Computed values

derived from the RPA on formation and cohesion (on r2SCAN's orbitals) run on Cu4TiS4 (I-42m) finished: formation energy per sulfur atom in the random phase approximation = -1.58 eV